DFT results

Crystal	Space group	Case	Functional	E(ε) − E(0) [meV/atom]	Mean biaxial stress (tension positive) [GPa]
tetragonal CrFePt₆	P4/mmm	+0.8% biaxial strain in the (110) plane	MACE-MPA-0 (machine-learned potential)	1.826	2.381